Within PBEsol0, Sr2MnWO6 (P21/c, monoclinic) (+2.4% biaxial strain in the (100) plane, other dimensions held) (remark: not the ground state) is found to have a net magnetic moment μ of 0.5 μ_B/atom.